Relaxed structures from a DFT study of interstitial O at the (211) twin boundary in C11b WSi2

They can include metastable forms and reference structures, such as a clean host or a free molecule. Learned potentials proposed many of the starting structures, and made any amorphous part.

A periodic cell (OSi108W54), relaxed in r2SCAN with the first 27 atoms held:
163
Lattice="9.3358 3.9674 0 -2.8725 7.9348 0 0 0 25.8618" pbc="T T T"
W 0.801 2.884 0
Si 3.208 4.11 0
Si 0.976 5.38 0
Si 8.158 5.38 0
W 2.955 6.852 0
Si -1.82 8.077 0
Si 5.362 8.077 0
Si 3.13 9.347 0
W 5.109 10.819 0
Si 2.856 1.69 1.214
Si 5.011 5.657 1.214
Si 7.165 9.625 1.214
W 5.042 3.079 1.57
W 0.015 7.047 1.57
W 7.197 7.046 1.57
Si 0.013 4.447 1.991
Si 7.195 4.447 1.991
Si 2.168 8.414 1.991
Si 0.013 4.447 23.871
Si 7.195 4.447 23.871
Si 2.168 8.414 23.871
W 5.042 3.079 24.292
W 0.015 7.047 24.292
W 7.197 7.046 24.292
Si 2.856 1.69 24.648
Si 5.011 5.657 24.648
Si 7.165 9.625 24.648
Si 0.035 1.904 2.437
Si 2.19 5.871 2.435
Si 4.344 9.838 2.435
W 4.296 7.279 2.95
W 2.141 3.311 2.951
W 6.451 11.247 2.953
Si 4.282 4.708 3.414
Si -0.744 8.675 3.417
Si 6.438 8.675 3.416
Si 4.312 2.172 3.852
Si -0.714 6.139 3.854
Si 6.469 6.139 3.85
W -0.722 3.567 4.333
W 6.461 3.567 4.332
W 1.435 7.534 4.336
Si 1.427 4.98 4.826
Si 8.609 4.981 4.829
Si 3.583 8.948 4.824
Si 3.596 6.404 5.25
Si 1.438 2.437 5.255
Si 5.75 10.374 5.254
W 3.588 3.834 5.75
W -1.438 7.801 5.756
W 5.744 7.801 5.755
Si -1.444 5.233 6.219
Si 5.738 5.234 6.213
Si 0.712 9.196 6.215
Si 5.744 2.695 6.672
Si 0.714 6.661 6.681
Si 7.898 6.663 6.681
W 0.703 4.091 7.147
W 7.891 4.091 7.154
W 2.875 8.064 7.154
Si 0.704 1.519 7.648
Si 2.861 5.485 7.631
Si 5.024 9.458 7.62
Si 2.867 2.943 8.063
Si -2.157 6.915 8.081
Si 5.027 6.918 8.075
W 5.034 4.352 8.547
W -0.007 8.316 8.561
W 7.161 8.331 8.578
Si -0.021 5.748 9.048
Si 7.171 5.754 9.043
Si 2.139 9.731 9.021
Si 0.012 3.21 9.49
Si 7.194 3.218 9.5
Si 2.149 7.165 9.469
W 2.163 4.61 9.922
W -0.001 0.648 9.952
W 4.284 8.569 10.017
Si 4.283 5.978 10.399
Si 2.115 2.063 10.47
Si 6.42 9.994 10.481
Si 4.285 3.479 10.91
Si 6.469 7.431 10.919
Si -0.749 7.456 10.923
W -0.747 4.832 11.345
W 6.435 4.861 11.335
W 1.371 8.848 11.253
Si -0.698 2.257 11.721
Si 1.378 6.149 11.686
Si 3.576 10.292 11.76
Si 3.688 7.602 12.281
W 1.342 1.094 12.925
Si 3.328 2.574 12.936
Si 1.085 3.796 12.943
W 3.508 5.064 12.892
Si -1.664 6.52 12.931
W 5.715 9.01 12.919
Si 8.295 3.816 12.969
Si 5.619 6.475 13
O 2.35 8.229 12.974
Si 3.593 10.216 14.145
Si -0.707 2.272 14.158
Si 1.393 6.171 14.181
W -0.748 4.838 14.518
W 6.452 4.838 14.539
W 1.383 8.853 14.628
Si -0.744 7.461 14.946
Si 4.297 3.486 14.956
Si 6.44 7.47 14.979
Si 2.122 2.071 15.394
Si 4.258 6.043 15.378
Si 6.415 10.006 15.392
W 0.008 0.657 15.904
W 2.161 4.617 15.928
W 4.319 8.607 15.934
Si 0.02 3.22 16.379
Si 7.201 3.219 16.383
Si 2.193 7.186 16.361
Si -0.007 5.762 16.814
Si 7.173 5.762 16.821
Si 2.146 9.744 16.849
W 5.028 4.375 17.308
W -0.003 8.326 17.301
W 7.184 8.338 17.294
Si 2.874 2.955 17.799
Si -2.149 6.921 17.786
Si 5.029 6.918 17.785
Si 0.712 1.527 18.214
Si 2.865 5.5 18.22
Si 5.022 9.466 18.221
W 0.713 4.099 18.719
W 7.899 4.103 18.719
W 2.869 8.069 18.718
Si 5.748 2.705 19.185
Si 0.723 6.668 19.179
Si 7.903 6.67 19.18
Si -1.44 5.239 19.644
Si 5.742 5.242 19.646
Si 0.717 9.204 19.646
W 3.593 3.84 20.113
W -1.433 7.807 20.108
W 5.748 7.807 20.11
Si 1.443 2.443 20.606
Si 3.6 6.411 20.609
Si 5.753 10.378 20.606
Si 1.431 4.987 21.034
Si 8.613 4.987 21.034
Si 3.587 8.954 21.033
W -0.718 3.571 21.531
W 6.465 3.572 21.532
W 1.437 7.538 21.531
Si 4.316 2.175 22.008
Si -0.711 6.143 22.008
Si 6.47 6.144 22.008
Si 4.285 4.712 22.446
Si -0.742 8.679 22.445
Si 6.44 8.679 22.445
W 2.144 3.314 22.913
W 4.298 7.282 22.915
W 6.454 11.25 22.912
Si 0.036 1.906 23.423
Si 2.191 5.872 23.424
Si 4.345 9.84 23.424

A slab (OSi108W54), relaxed in r2SCAN with the first 27 atoms held:
163
Lattice="9.3358 3.9674 0 -2.8725 7.9348 0 0 0 38.05" pbc="T T F"
Si 0.029 4.459 16.328
Si 7.211 4.459 16.328
Si 2.183 8.426 16.328
W 5.057 3.091 16.752
W 0.03 7.058 16.752
W 7.212 7.058 16.752
Si 2.868 1.698 17.099
Si 5.023 5.665 17.099
Si 7.177 9.633 17.099
W 0.805 2.892 18.322
Si 3.208 4.113 18.301
Si 0.98 5.388 18.327
Si 8.161 5.387 18.327
W 2.959 6.859 18.322
Si -1.819 8.081 18.301
Si 5.363 8.081 18.301
Si 3.134 9.355 18.327
W 5.113 10.826 18.322
Si 2.838 1.694 19.545
Si 4.993 5.662 19.545
Si 7.147 9.629 19.545
W 5.024 3.082 19.888
W -0.003 7.05 19.888
W 7.179 7.05 19.888
Si 0.002 4.45 20.311
Si 7.183 4.449 20.311
Si 2.156 8.417 20.311
O 1.099 9.081 5.035
Si 8.428 6.327 6.479
Si 1.29 6.204 6.593
Si 3.61 10.296 6.606
W 1.328 8.846 6.728
W -0.742 4.825 7.047
W 6.475 4.812 7.07
Si 4.309 3.521 7.424
Si -0.781 7.456 7.418
Si 6.431 7.453 7.399
Si 2.164 2 7.821
Si 4.349 5.987 7.829
Si 6.488 9.949 7.837
W 0.016 0.661 8.371
W 2.186 4.635 8.362
W 4.3 8.594 8.355
Si 0.026 3.209 8.727
Si 2.186 7.201 8.73
Si 7.216 3.218 8.792
Si 0.002 5.772 9.263
Si 7.192 5.783 9.272
Si 2.149 9.737 9.271
W 5.036 4.359 9.769
W 0.024 8.333 9.768
W 7.182 8.33 9.778
Si 2.883 2.955 10.207
Si -2.142 6.924 10.204
Si 5.041 6.924 10.209
Si 0.735 1.539 10.647
Si 2.882 5.508 10.642
Si 5.038 9.468 10.651
W 0.735 4.108 11.15
W 7.916 4.107 11.155
W 2.897 8.075 11.158
Si 5.766 2.705 11.622
Si 0.746 6.673 11.62
Si 7.923 6.674 11.624
Si -1.42 5.25 12.087
Si 5.762 5.25 12.095
Si 0.739 9.221 12.087
W 3.61 3.85 12.565
W -1.414 7.818 12.556
W 5.765 7.814 12.567
Si 1.464 2.452 13.046
Si 3.617 6.419 13.048
Si 5.774 10.386 13.049
Si 1.449 4.995 13.471
Si 8.632 4.995 13.474
Si 3.603 8.961 13.473
W -0.696 3.581 13.98
W 6.484 3.581 13.98
W 1.454 7.548 13.981
Si 4.333 2.187 14.458
Si -0.693 6.154 14.457
Si 6.487 6.154 14.458
Si 4.301 4.722 14.89
Si -0.724 8.69 14.888
Si 6.456 8.689 14.889
W 2.159 3.325 15.37
W 4.313 7.293 15.371
W 6.469 11.26 15.369
Si 0.051 1.917 15.872
Si 2.204 5.884 15.87
Si 4.359 9.851 15.873
Si 0.023 1.909 20.77
Si 2.177 5.877 20.77
Si 4.332 9.844 20.771
W 2.13 3.317 21.281
W 4.285 7.284 21.281
W 6.439 11.251 21.281
Si 4.271 4.712 21.751
Si -0.756 8.68 21.751
Si 6.426 8.68 21.751
Si 4.303 2.175 22.185
Si -0.724 6.143 22.185
Si 6.457 6.143 22.185
W -0.732 3.571 22.658
W 6.449 3.571 22.658
W 1.423 7.538 22.658
Si 1.416 4.989 23.168
Si 8.597 4.989 23.168
Si 3.57 8.956 23.168
Si 1.432 2.443 23.59
Si 3.586 6.411 23.59
Si 5.741 10.378 23.59
W 3.581 3.841 24.089
W -1.446 7.808 24.089
W 5.736 7.808 24.089
Si -1.45 5.239 24.562
Si 5.731 5.239 24.562
Si 0.704 9.206 24.562
Si 5.732 2.699 25.029
Si 0.705 6.666 25.029
Si 7.887 6.666 25.029
W 0.702 4.1 25.479
W 7.884 4.1 25.479
W 2.857 8.067 25.48
Si 0.707 1.536 25.963
Si 2.861 5.503 25.963
Si 5.016 9.47 25.963
Si 2.863 2.952 26.435
Si -2.164 6.92 26.435
Si 5.018 6.92 26.435
W 5.016 4.355 26.901
W -0.011 8.323 26.901
W 7.171 8.323 26.901
Si -0.019 5.753 27.411
Si 7.162 5.753 27.411
Si 2.135 9.721 27.411
Si -0.02 3.211 27.86
Si 7.161 3.211 27.86
Si 2.135 7.178 27.86
W -0.018 0.647 28.269
W 2.136 4.614 28.269
W 4.29 8.582 28.269
Si 2.127 2.058 28.783
Si 4.281 6.026 28.783
Si 6.436 9.993 28.783
Si 4.306 3.453 29.323
Si -0.721 7.42 29.323
Si 6.46 7.42 29.323
W -0.746 4.878 29.695
W 6.436 4.878 29.695
W 1.409 8.845 29.695
Si -0.727 2.255 30.211
Si 1.428 6.222 30.211
Si 3.582 10.19 30.211
Si 1.369 3.743 30.641
Si 8.551 3.744 30.641
Si 3.524 7.711 30.641
W 1.397 1.101 30.997
W 3.551 5.068 30.997
W 5.706 9.036 30.997
Si 3.358 2.614 31.561
Si -1.669 6.581 31.561
Si 5.512 6.581 31.561
